DFT results

DFT-r2SCAN predicts that Zr migration by the interstitial mechanism in Al2O3 (space group C2/m) (θ-phase, charge +4) (remark: r2SCAN's barrier changed by +0.51 eV from the smaller supercell to the larger, so it may not be converged in the cell's size; In r2SCAN a form with the displaced host atom further from the guest, or the host further rearranged, lies up to 0.3 eV below the lowest compact form) has a migration barrier Em in the [0 1 0] direction of 1.82 eV, an activation barrier for migration along the (1 0 0) plane (upper bound) of 2.85 eV and an activation barrier for 3D migration (upper bound) of 3.04 eV.
DFT-HSE06 predicts that interstitial manganese (Mnᵢ) diffusion in zinc-blende boron nitride (neutral charge state, unpaired electrons: 1) (remark: If the spin changes on the way, to 3 unpaired electrons, the barrier in r2SCAN could be as low as 1.60 eV; If the spin changes on the way, to 3 unpaired electrons, the barrier in HSE06 could be as low as 1.38 eV; this method missed its lab check) has an energy barrier for migration in three dimensions of 1.82 eV.
DFT-r2SCAN gives interstitial carbon (Cᵢ) diffusion in bixbyite yttria (2- charge state) (remark: this method missed its lab check) an activation energy for migration along [0 1 0] of 1.64 eV.
HSE06 on a learned potential's paths gives migration of the oxygen vacancy in strontium hafnate (space group Pnma, #62) (ion charge: -2, path: the easiest) a migration energy ΔEm of 0.65 eV.
DFT-HSE06 gives interstitial chromium (Crᵢ) diffusion in ordered zinc-blende Si₀.₅Ge₀.₅ (1+ charge state, unpaired electrons: 5) an energy barrier for migration in three dimensions of 0.65 eV.
DFT-HSE06 gives interstitial aluminum (Alᵢ) diffusion in diamond-cubic carbon (1+ charge state) an energy barrier for migration in three dimensions of 0.58 eV.
DFT-r2SCAN gives Pd migration by the interstitial mechanism in MgO (space group Fm-3m) (rock-salt, charge +2) a 3D migration energy barrier Em of 1.11 eV.
DFT-r2SCAN predicts that V_Zr-mediated Sc_Zr diffusion in monoclinic zirconium dioxide (5- charge state) (remark: The guest and the vacancy have formal charges of one sign, so they may repel, and be kept together only by the definition; this method missed its lab check) has an activation energy for migration along [0 0 1] of 2.34 eV.
CCSD(T) embedded in RPA+ gives V_Ti-mediated Al_Ti diffusion in anatase titanium dioxide (5- charge state) (remark: The guest and the vacancy have formal charges of one sign, so they may repel, and be kept together only by the definition; this method missed its lab check) a migration barrier in the (1 0 1̄) plane of 2.33 eV.
DFT-r2SCAN gives interstitial fluorine (Fᵢ) diffusion in ordered ferroelectric Hf₀.₅Zr₀.₅O₂ (1- charge state) a migration barrier Em in the [0 0 1] direction of 0.81 eV, an activation barrier for migration along the (0 1 0) plane (upper bound) of 1.32 eV and an activation barrier for 3D migration (upper bound) of 2.48 eV.
DFT-r2SCAN gives B migration by the vacancy mechanism in Sc2O3 (space group Ia-3) (bixbyite, on Sc's site, paired with a vacancy of Sc, charge -3) a 3D migration energy barrier Em of 2.70 eV and a highest saddle-point energy for solute jumps of 2.24 eV.
RPA+ on r²SCAN's orbitals gives interstitial silicon (Siᵢ) diffusion in gallium arsenide (neutral charge state) an energy barrier for migration in three dimensions of 0.84 eV.
DFT-HSE06 gives interstitial platinum (Ptᵢ) diffusion in orthorhombic yttrium fluoride (2+ charge state) a migration barrier Em in the [0 1 0] direction of 1.62 eV.
RPA+ on r²SCAN's orbitals predicts that migration of the zinc vacancy in zinc oxide (2- charge state) (remark: not checked against measurements) has a barrier height for a single migration step of 3.21 Å (shortest jump length) of 1.07 eV.
CCSD(T) embedded in RPA+ predicts that Mn migration by the interstitial mechanism in Si (diamond-cubic, charge +1, unpaired electrons: 4) has an energy barrier for migration in three dimensions of 0.73 eV.
DFT-r2SCAN predicts that Al migration by the vacancy mechanism in GeO2 (space group P42/mnm) (rutile, on Ge's site, paired with a vacancy of Ge, charge -5) (remark: The guest and the vacancy have formal charges of one sign, so they may repel, and be kept together only by the definition) has a migration barrier Em in the [1 1̄ 0] direction of 2.67 eV, a highest saddle-point energy for solute jumps of 2.08 eV and an activation barrier for 3D migration (upper bound) of 2.98 eV.